Simulation summary

| Formula | Space group | System | Functional | Result |
|---|---|---|---|---|
| tetragonal Ni2LiP2 | I4/mmm | Al atom occupying a Li lattice site, 1 in 5 | DFT (r2SCAN) | cell parameter a 3.782 Å; c lattice constant 8.953 Å; average distance from the dopant site to its 16 nearest neighbors 2.888 Å; relative change in mean atomic volume 0.446 % |
| triclinic In2S3 | P1 | - | rVV10 | cell parameter a 3.856 Å; lattice parameter b 3.918 Å; c lattice constant 9.236 Å |
| AuGaS2 | R-3m | - | hybrid DFT (HSE06) | cell parameter a 3.620 Å; c lattice constant 21.47 Å; D_calc 6.766 g/cm³; avg. NN distance r_NN 2.334 Å; smallest interatomic separation 2.295 Å |
| tetragonal PbWHf2 | P4/mmm | - | DFT (r2SCAN) | cell parameter a 3.515 Å; c lattice constant 6.597 Å; D_calc 15.24 g/cm³; avg. NN distance r_NN 2.944 Å; average distance from W to its 8 nearest neighbors 2.902 Å |